Calculated properties

BiFeO3 (BFO) [No. 9] by r²SCAN+U → maximum magnetic moment on an individual atom 3.77 Bohr magnetons, μ0M 0.00 T, ferromagnetic stabilization energy relative to the lowest competing magnetic order -156 meV per magnetic atom; vs observed: BiFeO3 (R3c): ordered moment 3.8 μB (for Fe, approximate), saturation magnetisation 0.0013 T (298 K, approximate, epitaxial film of an antiferromagnet)